compound & symmetry & case & method & remark & result \\
\hline
Sc2S3 & C2/m & (010) surface, 21.9 Å film & PBEsol & - & mean distance to the nearest neighbour 2.511 Å; distance between the film's outermost nuclei 20.06 Å; shortest distance between two atoms 2.426 Å \\
LiZn & - & thin film exposing the (111) face, thickness ≈ 11 Å, Cd substituted for the outermost Li & PBE & - & mean distance to the nearest neighbour 2.663 Å; height between the outermost atoms 10.21 Å; distance from a replaced site to the nearest atom of the rest of the film 2.776 Å \\
BiSbS3 & C2/m & sheet, 2 layers & PBE+D3(BJ) & - & mean distance to the nearest neighbour 2.557 Å; height between the outermost atoms 15.35 Å; mean spacing of the layers 8.871 Å \\
GeNi2Si & Pmc21 & (010) facet, 11.5 Å slab & PBE & - & mean distance to the nearest neighbour 2.306 Å; distance between the film's outermost nuclei 10.01 Å; shortest distance between two atoms 2.232 Å \\
HfPtSi2 & Pmn21 & (010) surface, 11.5 Å film & PBE & - & mean distance to the nearest neighbour 2.541 Å; distance between the film's outermost nuclei 10.17 Å; shortest distance between two atoms 2.364 Å \\
L12 NbRu3 & - & (111) facet, 11.2 Å slab & PBE & - & mean distance to the nearest neighbour 2.667 Å; distance between the film's outermost nuclei 8.850 Å; shortest distance between two atoms 2.621 Å \\
Be2BiI & P3m1 & (11-20) facet, 8.2 Å slab & PBEsol & doubtful: the cells may differ in a second way, such as a distortion that only some of them made, so their differences needn't come from the stated change & mean distance to the nearest neighbour 2.376 Å; distance between the film's outermost nuclei 7.111 Å; shortest distance between two atoms 2.268 Å \\
In2NP & P3m1 & (11-20) facet, 3.8 Å slab & PBEsol & - & mean distance to the nearest neighbour 2.150 Å; distance between the film's outermost nuclei 3.026 Å; shortest distance between two atoms 2.041 Å \\
WC-type NW & - & (11-20) facet, 7.2 Å slab & PBE & - & mean distance to the nearest neighbour 2.142 Å; distance between the film's outermost nuclei 5.608 Å; shortest distance between two atoms 2.107 Å \\
NbS3SeW & C2/m & 2D slab, number of layers: 1 & PBE+D3(BJ) & - & mean distance to the nearest neighbour 2.445 Å; height between the outermost atoms 3.296 Å; lattice constant a 3.270 Å; lattice constant b 5.670 Å \\
CN2Ta3 & Cm & (010) facet, 7.4 Å slab & PBEsol & - & mean distance to the nearest neighbour 2.121 Å; distance between the film's outermost nuclei 5.723 Å; shortest distance between two atoms 2.003 Å \\
NaSbSeTe & R3m & (11-20) facet, 10.6 Å slab & PBEsol & - & mean distance to the nearest neighbour 2.799 Å; distance between the film's outermost nuclei 8.575 Å; shortest distance between two atoms 2.615 Å \\
S5Se2Sn4Te & - & 2D slab & PBE & - & mean distance to the nearest neighbour 2.649 Å; height between the outermost atoms 3.624 Å; lattice constant a 3.772 Å; lattice constant b 13.14 Å; mean distance from Se to its 3 nearest neighbours 2.721 Å; mean distance from Te to its 3 nearest neighbours 2.935 Å \\
BP & P63/mmc & 2D slab, layer count 5 & rev-vdW-DF2 & - & mean distance to the nearest neighbour 1.853 Å; height between the outermost atoms 14.31 Å; mean spacing of the layers 3.577 Å \\
MgZnF4 & P-421m & (100) surface, 4.7 Å film & PBE & - & mean distance to the nearest neighbour 1.954 Å; distance between the film's outermost nuclei 4.348 Å; shortest distance between two atoms 1.935 Å \\
ScInN2 & - & (110) film, about 9 Å thick ({100} on the underlying cubic axes), with Ga for the outermost Sc & PBEsol & - & mean distance to the nearest neighbour 2.188 Å; height between the outermost atoms 6.976 Å; distance from a replaced site to the nearest atom of the rest of the film 2.025 Å \\